DFT results

BaYGaS4 [P21/m] by r²SCAN+rVV10 → E<sub>form</sub> -1.90 eV per atom
NaCuSe<sub>3</sub> [C2/c] by r²SCAN → E<sub>form</sub> -0.41 eV per atom
Rb2CdCrCl6 [I4/mmm] by r²SCAN+U+rVV10 → E<sub>form</sub> -1.74 eV per atom
MgV<sub>4</sub>Sb<sub>2</sub>(PO<sub>4</sub>)<sub>6</sub> [C2] by r²SCAN+U → E<sub>form</sub> -2.36 eV per atom
AgAlBr<sub>2</sub>Cl<sub>2</sub> [P1] by r²SCAN+rVV10 → E<sub>form</sub> -1.22 eV per atom
Y6As3P2Se [C2/m] by r²SCAN → E<sub>form</sub> -1.92 eV per atom
Sr2Pd2In [Fdd2] by r²SCAN → E<sub>form</sub> -0.69 eV per atom
V<sub>2</sub>OF<sub>7</sub> [Pc] by r²SCAN+U+rVV10 → E<sub>form</sub> -2.81 eV per atom
SrAu<sub>2</sub>Al<sub>4</sub> [Pnma] by r²SCAN → E<sub>form</sub> -0.56 eV per atom
Sc<sub>2</sub>CuAl<sub>3</sub> [R-3m] by r²SCAN → E<sub>form</sub> -0.52 eV per atom
C<sub>27</sub>H<sub>34</sub>N<sub>6</sub>RuSi<sub>3</sub> [R3] by r²SCAN+rVV10 → E<sub>form</sub> -0.10 eV per atom
ordered Hf<sub>0.5</sub>Ti<sub>2.5</sub>Zn<sub>2</sub> [P4/mmm] by r²SCAN → E<sub>form</sub> -0.17 eV per atom
Sr2RuNbO6 [I4/m] by r²SCAN → E<sub>form</sub> -2.69 eV per atom
K2B12H12 [Fm-3] by r²SCAN → E<sub>form</sub> -0.41 eV per atom
C14H10MnN6O4 [Cc] by r²SCAN+rVV10 → E<sub>form</sub> -0.24 eV per atom
Li<sub>2</sub>TlReBr<sub>8</sub> [P-1] by r²SCAN+rVV10 → E<sub>form</sub> -0.89 eV per atom
MgNiO<sub>2</sub> [P4/mmm] by r²SCAN+U → E<sub>form</sub> -2.16 eV per atom
Ca5GeSi2 [I4/mcm] by r²SCAN → E<sub>form</sub> -0.63 eV per atom
Ag<sub>8</sub>Ge [I4/mmm] by r²SCAN → E<sub>form</sub> 0.06 eV per atom
TlGeVI6 [P312] by r²SCAN+U+rVV10 → E<sub>form</sub> -0.48 eV per atom
CdRuTeO6 [P-31c] by r²SCAN → E<sub>form</sub> -1.18 eV per atom
HfGa<sub>2</sub>Al<sub>6</sub> [C2/m] by r²SCAN → E<sub>form</sub> -0.11 eV per atom
Na<sub>4</sub>InSbO<sub>6</sub> [C2] by r²SCAN → E<sub>form</sub> -1.87 eV per atom
Hf<sub>2</sub>ZrCu<sub>6</sub> [P6/mmm] by r²SCAN → E<sub>form</sub> -0.14 eV per atom
CaGe3Se4 [Pm] by r²SCAN → E<sub>form</sub> -0.69 eV per atom
CrTa<sub>2</sub>Te<sub>2</sub>Se<sub>4</sub> [Pc] by r²SCAN+rVV10 → E<sub>form</sub> -0.70 eV per atom
SmCuW<sub>2</sub>O<sub>8</sub> [P-1] by r²SCAN → E<sub>form</sub> -2.46 eV per atom
Fe2WAl [P4/mmm] by r²SCAN → E<sub>form</sub> -0.04 eV per atom
SrCaCe2As4 [P2/m] by r²SCAN+rVV10 → E<sub>form</sub> -1.51 eV per atom
Mg<sub>4</sub>AuGa [R-3m] by r²SCAN → E<sub>form</sub> -0.27 eV per atom
Na<sub>2</sub>CdHfO<sub>4</sub> [P2/m] by r²SCAN → E<sub>form</sub> -2.40 eV per atom
TlPu2F8 [C2/m] by r²SCAN+U → E<sub>form</sub> -3.68 eV per atom